Simulation summary

| Crystal | Symmetry | System | Functional | Remark | Conduction-band effective mass [m_e] |
|---|---|---|---|---|---|
| In2Al5GaP6Sb2 | Pm | - | GGA-PBEsol | doubtful | 0.32 |
| BaNb2O8Pb2 | R3m | - | mBJ | - | 2.06 |
| InKP | P-1 | - | r²SCAN+D3(BJ) | doubtful | 0.40 |
| Br3Ge2I3Sr | Cm | - | HLE16 | - | 0.86 |
| GaInS2 | C2/c | - | LDA | - | 0.31 |
| AuCl2K | C2/m | - | GGA-PBEsol | - | 0.70 |
| AlGa3In4S6Se2 | - | nanosheet | TPSS | - | 0.24 |
| BiO2SeY | Cmcm | - | SG4 | - | 0.55 |
| At2Pb | P6_3mc | - | mBEEF | - | 0.24 |
| K2PdTe2 | Immm | - | r²SCAN | - | 0.40 |
| As3Ga2In3P2 | Cm | - | r²SCAN+D3(BJ)-ATM | - | 0.05 |
| Na2Li2ZrS3O | Cm | - | r²SCAN | - | 1.49 |